Computed values

At the PBE level, the (100) facet of epsilon-SnCu3 (Pmmn) (d_slab = 6.4 Å) shows a density of states within about 0.2 eV of the Fermi energy of 0.365 states/eV per atom.
According to PBE+rVV10L, the (010) facet of orthorhombic MoWGeSi3 (Amm2) (d_slab = 9.1 Å) (remark: doubtful) has a density of states within about 0.2 eV of the Fermi energy of 0.507 states/eV per atom.
According to PBE, the (001) facet of Cr3S4-type Ti2FeS4 (d_slab = 15.8 Å) has a density of states within about 0.2 eV of the Fermi energy of 0.682 states/eV per atom, an electron spin polarization in an energy window around EF of -57.47 % and a largest atomic spin magnetic moment of 2.683 μ_B.
According to PW91, tetragonal Pb4SiGe (P4/mmm) has a density of states within about 0.2 eV of the Fermi energy of 0.321 states/eV per atom.
At the PBE level, the (010) facet of orthorhombic SnGe (Imm2) (19.7 Å slab, dangling bonds saturated with H) shows a density of states within about 0.2 eV of the Fermi energy of 0.018 states/eV per atom and a surface formation energy with respect to the bulk and H2 molecules of 0.413 J/m².
At the PBE level, the (11-20) facet of rhombohedral Zn2Cu5 (R-3m) (d_slab = 3.9 Å) shows a density of states within about 0.2 eV of the Fermi energy of 0.381 states/eV per atom.
At the PBEsol level, the (10-10) facet of trigonal NbZr2N3 (P-3m1) (d_slab = 8.4 Å) shows a density of states within about 0.2 eV of the Fermi energy of 0.580 states/eV per atom.
At the PBE level, a (10-11) film of In (about 12 Å thick) (remark: doubtful: the k-mesh, or the interpolation on it, may be too coarse) shows a density of states within about 0.2 eV of the Fermi energy of 0.623 states/eV per atom.
At the LDA level, the (111) facet of L12 AuPd3 (d_slab = 9.1 Å) (remark: doubtful) shows a density of states within about 0.2 eV of the Fermi energy of 1.496 states/eV per atom.
At the PBEsol level, the (010) facet of orthorhombic LiB2C4 (Amm2) (d_slab = 7.9 Å) shows a density of states within about 0.2 eV of the Fermi energy of 0.454 states/eV per atom.
At the WC level, a (0001) film of Ag (about 7 Å thick, with Cu for the outermost Ag) (remark: doubtful) shows a density of states within about 0.2 eV of the Fermi energy of 0.371 states/eV per atom.
According to r2SCAN+rVV10, the (001) facet of body-centered cubic elemental potassium (d_slab = 13.0 Å) (remark: doubtful: the k-mesh, or the interpolation on it, may be too coarse) has a density of states within about 0.2 eV of the Fermi energy of 0.757 states/eV per atom.
According to AM05, the (001) surface of rock-salt TiN (Fm-3m) (17.0 Å film) has a density of states within about 0.2 eV of the Fermi energy of 0.418 states/eV per atom.
According to PBEsol, the (100) facet of tetragonal NiCoSi4 (P4/nmm) (d_slab = 7.5 Å) has a density of states within about 0.2 eV of the Fermi energy of 0.409 states/eV per atom.
According to PBE, the (100) facet of monoclinic PdPt (C2/m) (d_slab = 9.1 Å) has a density of states within about 0.2 eV of the Fermi energy of 2.174 states/eV per atom.
At the LDA level, hexagonal aluminium diboride (P6/mmm) shows a density of states within about 0.2 eV of the Fermi energy of 0.125 states/eV per atom.
According to LDA, a free-standing 2D crystal of trigonal PbTaPCl (P3m1) (3L) has a density of states within about 0.2 eV of the Fermi energy of 0.354 states/eV per atom.
According to PBE, WGe2 (I4/mmm) has a density of states within about 0.2 eV of the Fermi energy of 0.297 states/eV per atom and a mean Fermi speed of 4.594 10⁵ m/s.
According to r2SCAN+D3(BJ), trigonal GaInNAs (P3m1) has a density of states within about 0.2 eV of the Fermi energy of 0.264 states/eV per atom and a mean Fermi speed of 4.519 10⁵ m/s.
At the PBE level, the (110) facet of tetragonal WGeSi (P4/mmm) (d_slab = 9.2 Å) (remark: doubtful) shows a density of states within about 0.2 eV of the Fermi energy of 0.505 states/eV per atom.
At the PBEsol+D3 level, tetragonal AgLi (I41/amd) shows a density of states within about 0.2 eV of the Fermi energy of 0.333 states/eV per atom and a mean Fermi speed of 8.510 10⁵ m/s.
At the r2SCAN level, cubic PbBaSO6 (F-43m) shows a density of states within about 0.2 eV of the Fermi energy of 1.319 states/eV per atom.
According to PBEsol, MnP-type platinum monogermanide (Pnma) has a density of states within about 0.2 eV of the Fermi energy of 0.267 states/eV per atom.
At the LDA level, a (10-10)-oriented slab of InAg3 (around 8 Å in thickness) (remark: doubtful) shows a density of states within about 0.2 eV of the Fermi energy of 0.332 states/eV per atom.
According to PBEsol, the (001) surface of Ru2GaBi (P21) (10.1 Å film) has a density of states within about 0.2 eV of the Fermi energy of 1.044 states/eV per atom.
At the PBEsol level, the (001) facet of orthorhombic NiLaMg2 (Cmcm) (d_slab = 16.5 Å) shows a density of states within about 0.2 eV of the Fermi energy of 0.558 states/eV per atom.
At the PBE level, a (110)-oriented slab of lithium aluminide (≈11 Å thick, Li → Ag substitution at the outermost Li sites) (remark: doubtful) shows a density of states within about 0.2 eV of the Fermi energy of 0.227 states/eV per atom.
According to PBEsol, the (10-10) facet of hexagonal Re2Hf (P63/mmc) (d_slab = 9.0 Å) has a density of states within about 0.2 eV of the Fermi energy of 0.977 states/eV per atom.
According to PBE, the (311) facet of cubic gold (Fm-3m) (d_slab = 8.6 Å) has a density of states within about 0.2 eV of the Fermi energy of 0.323 states/eV per atom.
According to LDA, a free-standing 2D crystal of rhombohedral PtTe (R-3m) (1-layer) has a density of states within about 0.2 eV of the Fermi energy of 0.560 states/eV per atom.
According to PBEsol, the (10-11) facet of hcp yttrium (d_slab = 5.4 Å) has a density of states within about 0.2 eV of the Fermi energy of 2.340 states/eV per atom.
At the MS2 level, a (110) film of Ta (about 9 Å thick) shows a density of states within about 0.2 eV of the Fermi energy of 1.322 states/eV per atom.